| Crystal | Space group | System | Theory | Result |
|---|---|---|---|---|
| tetragonal Al5 N6 Sc1 | P-4m2, No. 115 | +1.6% equibiaxial strain in (110), other strain components zero | GW (G0W0 from r²SCAN) | calculated smallest direct gap 4.204 eV |
| monoclinic Cu5 Rh1 | P2/m, No. 10 | - | HISS | volume 12.2 Å³/atom |